Computed values

[PBEsol] ordered Cd0.25Hg0.25Zn0.5S [P3m1, trigonal], +2% biaxial strain in the (10-10) plane, other dimensions held: lowest optical-branch frequency at the BZ center (negative for an imaginary mode) = 31.68 1/cm